First-principles data

[HSE06 on r2SCAN+rVV10 geometries] polar orthorhombic ZrO₂ (space group Pca2₁), coherent (nucleation-free) switching with polar-spacer role reversal, (111) film, -2% biaxial strain: calculated band gap (at the transition state) = 5.8 eV
[ωB97X-D3(BJ)] gaseous MoO2Cl(OtBu)⁺, doublet, cation of: (tert-butoxo)chlorodioxomolybdenum: Hirshfeld spin population on the Cl atom = 0.00, Hirshfeld spin population on the tert-butoxo ligand = 0.97
[r2SCAN+rVV10] clean Ru(0001) surface, reaction Ru(EtCp)(NC4H4) → Ru(EtCp)* + NC4H4* (Ru(EtCp)(NC4H4) = (ethylcyclopentadienyl)(pyrrolyl)ruthenium) at a full inhibitor layer of bis(dimethylamino)dimethylsilane (bound by SiMe2(NMe2)2 → SiC6H17N2* + ½ H2; 1.9 per nm²), lateral cell area: 1.57 nm² (remark: the inhibitors move aside, over an unknown barrier): reacting Ru-N distance at the transition state = 3.33 Å, reacting Ru-C distance at the transition state (shortest of 5) = 2.39 Å, reacting Ru-C distance at the transition state (longest of 5) = 5.64 Å, reacting Ru-Ru distance at the transition state = 2.35 Å
[PBEsol] Si(100)-(2×1), with one H on each dimer atom, band of the Si-H stretch of SiH bonded to three Si (one mode per cell) at the reacting site before the step Si-H* + AlMe3 → Si-AlMe2* + CH4, 1.2 nm² cell: harmonic wavenumber = 2095 cm-1